Computed values

| formula | system | functional | remark | result |
|---|---|---|---|---|
| Ir_5/α-Al$_2$O$_3$(0001) (clean surface) | best structure from the search, no reaction with the substrate | r2SCAN+rVV10 | this method missed its lab check | binding energy per atom against isolated adatoms (positive if bound) 2.58 eV; energy to detach one atom as an isolated adatom 3.30 eV; energy per atom relative to the bulk metal 2.80 eV; binding energy per atom against free atoms (positive if bound) 4.78 eV; energy to split into adsorbed clusters of 3 and 2 atoms 3.57 eV |
| W-doped β-Ga$_2$O$_3$ (C2/m, 2.5% of Ga sites substituted, 9.5×10²⁰ cm⁻³) | periodic array of neutral dopants, site beside 6 O, at the undoped r2SCAN lattice, site symmetry m | r2SCAN meta-GGA | not checked against measurements | mean nearest-neighbor distance of W 2.095 Å; shortest nearest-neighbor distance of W 2.062 Å; longest nearest-neighbor distance of W 2.134 Å; displacement of W from the lattice site 0.03 Å; magnetic moment per dopant 2.92 μB; mean nearest-neighbor distance of the replaced atom in the undoped host 1.998 Å |
| the reaction CCCCC* → CCC* + C2* on Co/Si-terminated CoSi(100) | - | optB88-vdW//rev-vdW-DF2 | the same calculation in rev-vdW-DF2 missed its lab check | activation barrier from the adsorbed reactant 1.09 eV |
| cubic diindium trioxide | point defect Co$_{In}$, neutral defect on the S$_6$ indium site | HSE06 (partly with r2SCAN force constants) + T-matrix and Boltzmann transport | the same calculation in r2SCAN missed its lab check | lattice thermal conductivity at 300 K (1e17 defects/cm³) 12.8 W/(m K); lattice thermal conductivity at 300 K (1e18 defects/cm³) 12.7 W/(m K); lattice thermal conductivity at 300 K (1e19 defects/cm³) 12.7 W/(m K); lattice thermal conductivity at 300 K (1e20 defects/cm³) 12.2 W/(m K); lattice thermal conductivity at 300 K (1e21 defects/cm³) 9.64 W/(m K) |
| wurtzite GaN with Zn on 8.33% of the cation sites and O on 8.33% of the anion sites | stress-free, one quasi-random Ga44Zn4N44O4 cell | r2SCAN+rVV10 | - | mean Born effective charge of O (perpendicular to c) -2.56 e; mean Born effective charge of O (along c) -2.66 e |
| glassy Al$_3$O$_3$N | one Ar atom, energetically preferred site in one glass model, centered 2.08 Å from the nearest atom of the unperturbed network, closest approach Ar–Al at 2.39 Å, guest at rest | r2SCAN+rVV10 | a learned potential made the glass | harmonic wavenumber of the guest with the glass held still (highest mode) 290 cm-1; harmonic wavenumber of the guest with the glass held still (2nd highest mode) 220 cm-1; harmonic wavenumber of the guest with the glass held still (3rd highest mode) 160 cm-1 |
| α-quartz silicon(IV) oxide | F$_{O}$-H$_{i}$ complex, charge 0, C1 symmetry, local vibrational mode: the 3rd highest of 4, mainly a stretch of Si-F, in a phonon gap | r2SCAN meta-GGA | its lab check passed, but had no case like this | isotope shift of the harmonic wavenumber (³⁰Si in place of ²⁸Si at a Si 1.58 Å from the defect's F) -13.4 cm-1 |
| an O vacancy near the interface of SiO2 on Si3N4 | 4.1 Å into the amorphous SiO2 from interface 2, at a site bonded to 2 Si | HSE06 hybrid DFT | one site in one model; includes a wider rearrangement of the stack; not converged with the cell's size; this method missed its lab check; includes rebonding | vertical level above valence band of amorphous Si3N4 (charge -1 to -2) 4.35 eV; relaxation energy after the vertical transition (charge -1 to -2) 2.17 eV; mass-weighted displacement ΔQ between the charge states (-1/-2) 19.1 amu^½ Å |